At the DFT-LDA level, a neutral Sn vacancy defect (5-fold site) in stannous chloride (SnCl2) in C2/m (27-atom host supercell, Cl-rich regime) (remark: doubtful: it includes the strain energy of another functional's geometry) shows a formation energy E_f of -1.81 eV.
According to DFT (PBEsol), a neutral Mo vacancy defect in HfMoGa6 in P4/mmm (32-site supercell, all Δμ = 0 relative to the elemental phases) has a formation energy E_f of 0.31 eV.
According to DFT (PBEsol), a neutral Ga vacancy (site 6 of 6) in Ga6AlAs4Sb3 in P1 (28-atom cell, from the pure elements) has a formation energy E_f of 2.35 eV.
At the hybrid DFT (HSE06) level, a neutral Ge vacancy defect (site 6 of 8) in Sn5Ge8Si in Cm (42-site supercell, all Δμ = 0 relative to the elemental phases) (remark: doubtful: it includes the strain energy of another functional's geometry) shows a formation energy E_f of 1.87 eV.
According to r2SCAN+rVV10, a neutral Fe vacancy defect in barium iron niobate (Ba2FeNbO6) in P4/mmm (40-site supercell, all Δμ = 0 relative to the elemental phases) (remark: not the ground state) has a formation energy E_f of 3.56 eV.
At the mBEEF level, a neutral Ti vacancy defect in TiPdNiAl in F-43m (32-site supercell, all Δμ = 0 relative to the elemental phases) shows a formation energy E_f of 1.67 eV.
According to DFT (r2SCAN), a neutral P vacancy (site 4 of 4) in In7P4Sb3 in P1 (28-atom cell, from the pure elements) has a formation energy E_f of 2.54 eV.
At the hybrid DFT (HSE06) level, a neutral F vacancy in K2PdF4 in P4/mmm (28-atom cell, from the pure elements) (remark: doubtful: it includes the strain energy of another functional's geometry) shows a formation energy E_f of 3.88 eV.
At the WC level, a neutral Sr vacancy defect in Sr2MgPoO6 in C2/m (30-site supercell, all Δμ = 0 relative to the elemental phases) (remark: doubtful: it includes the strain energy of another functional's geometry) shows a formation energy E_f of 9.96 eV.
At the DFT (PBEsol) level, a neutral Cr vacancy defect in CrTi2ZrN4 in I4/mmm (32-site supercell, all Δμ = 0 relative to the elemental phases) shows a formation energy E_f of 0.56 eV.
According to hybrid DFT (HSE06), a neutral Sn-on-Al antisite in Ag9Al2Sn in P4/mmm (24-atom cell, from the pure elements) (remark: doubtful: it includes the strain energy of another functional's geometry) has a formation energy E_f of 0.35 eV.
According to DFT-LDA, a neutral Ag-on-Cu antisite in TiAgCu4 in F-43m (24-site supercell, all Δμ = 0 relative to the elemental phases) (remark: doubtful: it includes the strain energy of another functional's geometry) has a formation energy E_f of 0.50 eV.